First-principles data

## Sn₃GaCa₄ (space group #25)
r2SCAN, from the optical spectrum results
plasma frequency ωp of the free electrons: 2.38 eV

## Cu₂Pd₄S (space group #123)
r2SCAN, from the optical spectrum results
plasma frequency ωp of the free electrons: 3.84 eV

## Hf₁₈MgLi₅N₂₄ (space group #164), wavelength: 633, thickness: 10
PBEsol, from the optical spectrum results
plasma frequency ωp of the free electrons: 5.38 eV

## Pt₂NiTi (space group #123), wavelength: 633, thickness: 10
r2SCAN, from the optical spectrum results
plasma frequency ωp of the free electrons: 2.59 eV

## Ga₄Bi₅O₁₁ (space group #26), wavelength: 555, thickness: 200
r2SCAN, from the optical spectrum results
plasma frequency ωp of the free electrons: 2.45 eV

## Nd7ThB48 (space group I4/mmm)
r2SCAN, from the optical spectrum results
plasma frequency ωp of the free electrons: 5.29 eV

## SnAuLi (space group #194)
r2SCAN, from the optical spectrum results
plasma frequency ωp of the free electrons: 6.49 eV

## Li3MgCu2Si2 (space group P-4m2)
r2SCAN, from the optical spectrum results
plasma frequency ωp of the free electrons: 5.35 eV

## Hf₂ScK₆Te₆Cl₃ (space group #162), wavelength: 555, thickness: 200
r2SCAN+rVV10, from the optical spectrum results
plasma frequency ωp of the free electrons: 2.15 eV

## In₅Pd₄Ni (space group #123)
r2SCAN, from the optical spectrum results
plasma frequency ωp of the free electrons: 7.41 eV

## Sc2SiSe (space group Cmcm)
r2SCAN, from the optical spectrum results
plasma frequency ωp of the free electrons: 3.00 eV

## Nb₂FeNaO₆ (space group #137), wavelength: 633, thickness: 10
r2SCAN, from the optical spectrum results
plasma frequency ωp of the free electrons: 2.62 eV

## Mn5Fe3Si16 (space group P4/mmm), wavelength: 633, thickness: 10
r2SCAN, from the optical spectrum results
plasma frequency ωp of the free electrons: 2.57 eV

## La₃NaO₄ (space group #221)
r2SCAN, from the optical spectrum results
plasma frequency ωp of the free electrons: 4.77 eV

## Bi₃SrBa₆F₈ (space group #99)
r2SCAN+rVV10, from the optical spectrum results
plasma frequency ωp of the free electrons: 3.57 eV

## Mn₂Np (space group #227)
r2SCAN, from the optical spectrum results
plasma frequency ωp of the free electrons: 2.87 eV